Simulation summary

Compound  Space group  Case  Functional  Work function [eV]
CaLaPd4Ga2(11-20) surface  P-6m2  6.5 Å thick film  r²SCAN  3.52